First-principles data

| compound | space group | functional | result |
|---|---|---|---|
| Y$_{3}$Mg$_{2}$Au$_{3}$Cd | Amm2, No. 38 | r2SCAN meta-GGA | nearest neighbours (Mg–Au) 2.72 Å; nearest neighbours (Au–Cd) 2.88 Å; nearest neighbours (Y–Au) 3.05 Å |
| Y3PdSn3Ge2 | P-62m | r2SCAN meta-GGA | nearest neighbours (Pd–Sn) 2.81 Å; nearest neighbours (Sn–Ge) 2.89 Å; nearest neighbours (Y–Pd) 3.03 Å |
| La$_{3}$Pt$_{2}$Cu$_{4}$ | C2/m, No. 12 | r2SCAN meta-GGA | nearest neighbours (Cu–Cu) 2.41 Å; nearest neighbours (Pt–Cu) 2.56 Å; nearest neighbours (La–Pt) 3.10 Å |
| C3H7CdCl2NO2 | Pna21 | r²SCAN+rVV10 | nearest neighbours (N–H) 1.03 Å; nearest neighbours (H–C) 1.09 Å; nearest neighbours (C–O) 1.25 Å; nearest neighbours (Cd–O) 2.33 Å; nearest neighbours (H–Cl) 2.46 Å; nearest neighbours (Cd–Cl) 2.58 Å |